First-principles data

Compound; Symmetry; System; Functional; Remark; Result
the reaction Ru(Me-amd)2(CO)2* → Ru(Me-amd)2(CO)* + CO* on Ru(10-15) precovered with 5.9 Si per nm²; -; 1.69 nm² cell, Me-amd: N,N'-dimethylacetamidinate; r²SCAN+rVV10//rev-vdW-DF2; "the same calculation in rev-vdW-DF2 missed its lab check on clean surfaces' barriers; an adsorbed state may be short-lived; no saddle, as the path falls straight to the products"; forward barrier on the proposed reaction coordinate, measured from the adsorbed reactant 0.03 eV
SiH3 adsorbed on Si-terminated IrSi(011) (axes b < a < c) precovered with 8.9 CH3 per nm²; -; 1.57 nm² cell; optB88-vdW//rev-vdW-DF2; "the same calculation in rev-vdW-DF2 missed its lab check on clean surfaces; an adsorbed state may be short-lived; the layer has a lower arrangement that the search missed"; shift in adsorption energy vs. the clean surface (positive if weaker) 0.69 eV
4H-SiC; -; yttrium atom occupying a silicon lattice site (Y(Si)), 4H polytype, quasi-cubic (k) Si site, neutral, 1 unpaired electron, 1e20 defects/cm³; r²SCAN + T-matrix and Boltzmann transport; "this method missed its lab check; leaves out scattering by the defect's spin or reorientation; rough, as its electronic state depends on the k-points"; "mean phonon-defect scattering rate τ⁻¹ at 2 THz from the mass perturbation V_M alone 0.40 ns⁻¹; mean phonon-defect scattering rate τ⁻¹ at 3 THz from the mass perturbation V_M alone 2.6 ns⁻¹; mean phonon-defect scattering rate τ⁻¹ at 4 THz from the mass perturbation V_M alone 13 ns⁻¹; mean phonon-defect scattering rate τ⁻¹ at 6 THz from the mass perturbation V_M alone 270 ns⁻¹; mean phonon-defect scattering rate τ⁻¹ at 8 THz from the mass perturbation V_M alone 99 ns⁻¹; mean phonon-defect scattering rate τ⁻¹ at 12 THz from the mass perturbation V_M alone 58 ns⁻¹"
reconstructed OH-terminated amorphous InGaZnO₄ after addition of HCl at 3.4 per nm²; -; recoil ejection of ZnCl from the surface, kick along the outward normal to the group ZnCl as a whole, which has 2 Zn-O bonds to the surface and whose Zn lies 1.08 Å below the highest atom, 1.16 nm² cell at 0 K, one trajectory after a recoil of 5.227 eV, the departing fragment being the kicked atoms with any ligands that hung on them, less any that have broken away; r²SCAN molecular dynamics; "may be off, as the trajectory didn't conserve energy well; a learned potential made the glass"; total on-site magnetic moment of the departing fragment's atoms at 227.8 fs 0.00 μB
beta-Ga₂O₃; C2/m, no. 12; carbon atom occupying an oxygen lattice site (C(O)), charge -1, spin 1/2, on the O site with 3 Ga at a mean 1.87 Å, about Cs symmetry, nucleus: O with 3 Ga at 1.87 to 1.94 Å, 3.06 Å from the atom with the most spin, mean of 2 alike; PBEsol on HSE06 geometries; -; "isotropic hyperfine parameter a for ¹⁷O -7.31 MHz; electron–nuclear dipolar coupling constant T for ¹⁷O (A∥ = A_iso + 2T) -2.48 MHz; oxygen-17 quadrupole coupling constant (QCC) 4.90 MHz; Voronoi atomic spin population ρ 0.014 electrons"
a-In-Ga-O (cation ratio In:Ga = 1:5); -; "Ga atom (neighbours O at 1.87, 1.91, 1.91 and 1.95 Å; H at 1.74 Å; nearest metal Ga at 2.76 Å; 1.74 Å from the defect) at an O vacancy with two H 4.2 and 7.2 Å away (charge +2; as one H on metal and a hydroxyl; the missing O was bonded to 3 Ga; the metals nearest to the vacant site are Ga at 1.9 Å, Ga at 2.2 Å, Ga at 2.3 Å, Ga at 3.0 Å and Ga at 3.0 Å)"; LAK ΔSCF on r²SCAN geometries; "not checked against measurements; a learned potential made the glass; without the cell's charged background, about 0.2 eV higher per unit of positive charge"; ΔE_B(Ga 2p) with respect to the pristine-film Ga average 0.08 eV
InN (11-20) surface, otherwise clean; -; reaction CH3* + H* → CH4(g) (recombinative desorption) at two bonded surface atoms (In-CH3 and N-H), 1.40 nm² cell; HSE06-D3(BJ)//r²SCAN+rVV10; "r2SCAN+rVV10 missed its lab check on barriers; a higher saddle may lie on the way; the saddle covers only a later part of the step; the surface rearranged as it relaxed"; energy barrier 1.77 eV
corundum (Al₂O₃); -; calcium–hydrogen complex (Ca(Al)–Hᵢ), charge -1, spin 1/2, about C1 symmetry, nucleus: O with 3 Al at 1.81 to 1.93 Å, 1 H at 1.98 Å and 1 Ca at 2.08 Å, 1.98 Å from the atom with the most spin; r²SCAN on HSE06 geometries; this charge is never the stable one; "oxygen-17 quadrupole coupling constant (QCC) 3.61 MHz; Voronoi atomic spin population ρ 0.054 electrons"
α-cristobalite SiO₂(101) surface with a single-silanol density of 4.9 nm⁻²; -; "reaction O-Co(C5H5)* + H2S → O-Co(SH)* + CpH (co-reactant's ligand exchange; following O-H* + CoCp2 → O-Co(C5H5)* + CpH; the grafted Co is bonded to one O and one OH of the surface), 1.63 nm² cell"; rev-vdW-DF2//r²SCAN+rVV10; "not checked against measurements; the reference surface isn't in its lowest form"; desorption energy of the gaseous product 1.51 eV
bare β-Si3N4(0001); -; Zr atom (bonded to 4 N, and to 3 N of the surface) of intact adsorbed Zr(NEtMe)4, coverage 0.67 per nm²; HSE06 ΔSCF on r²SCAN+rVV10 geometries; "its lab check passed, but had no case like this; the surface is metastable, as it has a lower form; partly dissociated, with a bond stretched by over 18%; its calibration, in a metal, may not carry over; less sure for a transition metal in a compound"; Zr 3d5/2 binding energy (referenced to the vacuum level of the adsorbate-free surface, calibrated to one measured line) 187.16 eV
m-HfO₂; -; magnesium–sulfur complex (Mg(Hf)–S(O)), charge +4, at a 3-fold site of O, C1 symmetry, local vibrational mode: the highest of 2; r2SCAN; -; "KE(defect S)/KE(mode) 0.37; fraction of the mode's kinetic energy on an O atom 1.52 Å from the defect's S (larger fraction of 2 such atoms) 0.34; kinetic energy distribution (KED) fraction for the more weakly contributing of 2 O atoms located 1.52 Å from the defect S 0.26"
alpha-GaN; -; fluorine–hydrogen complex (F(N)–Hᵢ), net spin 0 μB at charge +3 and 1 μB at charge +2; HISS; "one charge is never the lowest (negative U); the pair isn't bound at some charges; such values missed their lab check"; E(q = +3, R_eq of q = +2) − E(q = +3, R_eq of q = +3) 1.37 eV
HF + Cd(OH)(TeH)(H₂O)₂ → CdF(OH)(H₂O)₂ + TeH₂ (in water); -; undissociated molecules at 1 mol/L in pure water, no explicit solvent; DLPNO-CCSD(T)/CBS//B3LYP-D4 plus ωB97M-V/SMD solvation; "checked against only a few measurements; the continuum hydrates HF too weakly"; reaction Gibbs energy Δ_rG at 25 °C 60.0 kJ mol⁻¹
Cl-covered Si(111); -; "reaction BH3(g) + Cl* → BH2* + HCl(g) (exchange with a surface group; the two bonds swap partners) at a surface Si atom, 1.15 nm² cell"; HSE06-D3(BJ)//r²SCAN+rVV10; not checked against measurements; energy change on going from the separated reactants to the separated products 0.65 eV
substitutional P on the Si site near the Si(001) surface covered with Si₄O₅N₂; -; 1.0 Å into the Si from interface 1; TASK; "one site in one model; shallow levels aren't counted"; "most stable defect charge state with the Fermi energy at the top of the silicon valence band 1 e; thermodynamically stable charge state for E_F at the Si CBM -1 e"
Mg at the Σ11 (113)[1-10] symmetric tilt grain boundary in bcc Mo; -; one solute atom per 0.99 nm²; PBEsol; only its sign in r2SCAN was checked against measurements; Rice-Wang strengthening energy per solute atom (positive = strengthening, negative = embrittling), solute in its most stable site on either fracture surface -0.92 eV